First-principles data

Compound; Space group; Method; Result
Cs2MgGe4; P3m1; DFT (r2SCAN); "calculated density 3.33 g/cc; atomization energy per atom 2.78 eV/atom"
ScSiTe3; R-3; r²SCAN+rVV10; "calculated density 4.96 g/cc; energy relative to the most stable decomposition products -47 meV per atom; atomization energy per atom 4.11 eV/atom"